Computed values

formula & case & functional & remark & result \\
\hline
decomposition of adsorbed Al(N(CH$_3$)$_2$)F$_2$ to adsorbed AlF$_2$ and N(CH$_3$)$_2$ on aluminum-terminated Al$_3$Ti(110) & - & RPBE//rev-vdW-DF2 & this method puts whole depositions too far uphill & ΔE$_{rxn}$ (species adsorbed separately) 0.35 eV \\
the gas-phase reaction SiH2I2 → SiI2 + H2 & - & transition-state theory on ωB97M-V//PBE0-D3(BJ) & not checked against measurements & log10 of the high-pressure-limit rate constant in s⁻¹ at 200 °C -15.6; log10 of the high-pressure-limit rate constant in s⁻¹ at 300 °C -10.5; log10 of the high-pressure-limit rate constant in s⁻¹ at 400 °C -6.8 \\
gas-phase silylation reaction TiF$_4$ + SiH$_2$Cl$_2$ → Ti(SiHCl$_2$)F$_3$ + HF & - & PW6B95-D3(BJ)//ωB97X-D3(BJ) & not checked against measurements & enthalpy of reaction at 298 K 189.9 kJ mol⁻¹ \\
Cl adatom layer on HfN(100) terminated by both Hf and N atoms & surface cell area 1.03 nm² & harmonic free energies on RPBE//rev-vdW-DF2 & not checked against measurements; rough, and ignores reactions & equilibrium areal density of the adsorbate at 200 °C and a Cl$_2$ pressure of 10 Pa 8.8 per nm²; equilibrium areal density of the adsorbate at 300 °C and a Cl$_2$ pressure of 10 Pa 8.8 per nm²; equilibrium areal density of the adsorbate at 400 °C and a Cl$_2$ pressure of 10 Pa 8.8 per nm² \\